{"formula": "SrAg4Bi2", "sg": "R-3m, #166", "xc": "SevenNet-l3i5 (machine-learned potential)", "lowest ω_opt(Γ) (< 0 if imaginary) [cm-1]": 15.11}
{"formula": "Pb2SnTiO6", "sg": "Pmm2, #25", "xc": "SevenNet-l3i5 (machine-learned potential)", "lowest ω_opt(Γ) (< 0 if imaginary) [cm-1]": 43.37}
{"formula": "MgZnO2", "sg": "P3m1", "case": "-3% biaxial strain in the (10-10) plane, other dimensions held", "xc": "r²SCAN", "lowest ω_opt(Γ) (< 0 if imaginary) [cm-1]": 89.39, "average high-frequency dielectric constant": 3.659, "n_avg (long-wavelength limit, mean over directions)": 1.913}
{"formula": "Co2Au", "sg": "I4/mmm, #139", "xc": "SevenNet-0 (machine-learned potential)", "lowest ω_opt(Γ) (< 0 if imaginary) [cm-1]": 82.24}